Calculated properties

We ran PBEsol ΔSCF on r²SCAN+rVV10 geometries on a Ga atom (bonded to 3 C, and to O of the surface) of intact adsorbed GaEt3 on hydroxylated monoclinic ZrO2(-111), with 4.5 bridging OH per nm² (coverage 0.75 per nm²) (remark: not checked against measurements; a bond of the surface opens) and found that its Ga 2p3/2 core-level shift (CLS) vs. gas-phase TEGa Ga bonded to 3 C is -2.15 eV.